Fe4RuSi5 [Pmma]; DFT (PBEsol); bulk modulus: 261 GPa
trigonal indium tantalum oxide (In3TaO6) [No. 149]; r2SCAN meta-GGA; bulk modulus: 100 GPa
monoclinic magnesium zirconium nitride (MgZr2N3) [No. 15]; DFT (PBEsol); bulk modulus: 226 GPa
hexagonal Ti5ON4 [No. 194]; r2SCAN meta-GGA; bulk modulus: 279 GPa